First-principles data

HSE06 run on Ca2CdAsSb (Cmc21) finished: formation energy = -0.98 eV/atom
rev-vdW-DF2 run on ZrPdAg (I4mm), (100) surface, 8.7 Å film (remark: doubtful: it includes the strain energy of another functional's geometry) finished: surface energy = 2.12 J/m2
HSE06 run on CaFeTaO5 (C2/c), neutral iron-on-calcium antisite, periodic cell with 32 atoms (remark: doubtful) finished: calculated widest gap near the Fermi level = 1.826 eV
PET-OMat-S+D3(BJ) (machine-learned potential) run on NbIrCuAl (F-43m) finished: formation energy = -0.46 eV/atom
r2SCAN run on Pd3Se2 (R32), (0001) surface, t_film = 13.0 Å (remark: doubtful: it includes the strain energy of another functional's geometry) finished: surface energy = 1.03 J/m2
HSE06 run on GaB3N3P (P3m1) finished: mean electron effective mass = 0.46 m_e
r2SCAN run on PdAu8, slab cut parallel to the (110) plane, roughly 12 Å in thickness, a {100} face of the cubic parent, outermost gold substituted with lithium finished: work function = 2.73 eV
MACE-MPA-0 (machine-learned potential) run on HgZnSeTe (P-4m2), copper dopant on a zinc site (next to 4 Te), site fraction 1/8 finished: substitution energy = 0.67 eV
rVV10 run on rhombohedral Bi2Se3 (R-3m), scandium dopant on a bismuth site, dopant: Sc, 7.14% finished: calculated widest gap near the Fermi level = 0.508 eV, calculated gap between filled and empty levels = 0.508 eV; vs measured: undoped Bi2Se3 (tetradymite, R-3m): band gap = 0.27 eV (298 K)
HISS+SOC run on Mg2LaZn4 (I4/mmm), (100) surface, t_film = 3.5 Å finished: calculated band gap = 0.00 eV
PBEsol run on CoPt2Pd2 (I4/mmm) finished: net magnetic moment = 0.62 μB/atom
PBEsol run on NiCu4 (I4/mmm) finished: density of states within about 0.4 eV of the Fermi level = 0.636 states/eV per atom
r2SCAN run on CaAl4 (I4/mmm) finished: density of states within about 0.2 eV of the Fermi level = 0.269 states/eV per atom
r2SCAN run on Mg6RhAg2 (P-3m1), (10-10) surface, t_film = 8.0 Å finished: mean distance to the nearest neighbour = 2.712 Å, distance between the film's outermost nuclei = 7.172 Å, shortest distance between two atoms = 2.623 Å
PET-OMat-S (machine-learned potential) run on Al2GaTe3 (C2/m) finished: volume = 25.7 Å³/atom
MS-PBEl run on AuInBi (P3m1), tin dopant on an indium site (site 1 of 3), site fraction 1/12 (remark: doubtful: it includes the strain energy of another functional's geometry) finished: substitution energy = 0.10 eV
PBEsol run on YNiGe (Pnma), La substituting for Y, 1 in 8 finished: substitution energy = 0.64 eV
r2SCAN run on Sr4IrAu (P4/mmm), (101) surface, 4.2 Å film finished: calculated band gap = 0.00 eV
r2SCAN run on ordered Ge0.875Si0.125 (P21/m), aluminum dopant on a silicon site, site fraction 1/4 finished: lattice constant a = 9.519 Å, lattice constant b = 3.988 Å, lattice constant c = 9.536 Å, mean distance from the doped site to its 4 nearest neighbours = 2.455 Å, change in volume per atom = 0.804 %
r²SCAN+D3(BJ)-ATM+SOC run on Cs2TlSb (Imm2), (100) surface, 9.2 Å film finished: electron affinity = 1.08 eV
r2SCAN run on Ba4BiI5 (Immm) finished: mean electron effective mass = 0.45 m_e
r2SCAN run on CaMg2Rh (Cmcm), neutral magnesium vacancy, periodic cell with 32 atoms finished: density of states within about 0.4 eV of the Fermi level = 0.450 states/eV per atom
PBEsol+DMFT run on CrRh2Sb (I4/mmm), copper dopant on a chromium site, site fraction 1/8 finished: largest lasting moment of a d shell in the paramagnet = 3.791 μB, largest instantaneous moment of a d shell = 3.969 μB
PBEsol run on NaAlSe2 (I-42d), (110) surface, t_film = 9.4 Å (remark: doubtful: this method may have relaxed the cell to another structure than the given one) finished: calculated band gap = 2.47 eV